[r2SCAN+D3(BJ)-ATM] CFO₃RbSr (space group P6̄m2), (101̄0) biaxial strain, ε = +1% (remark: without LO-TO splitting): highest zone-center phonon frequency = 1450 cm⁻¹